gas-phase dissociation TiCpMe⁻ → TiCp⁻ + CH3 by ωB97M-V//ωB97X-D3(BJ) (remark: not checked against measurements; a ground state's spin is unsure; more diffuse functions might bind the anion more) -> reaction energy for dissociation at 0 K 2.65 eV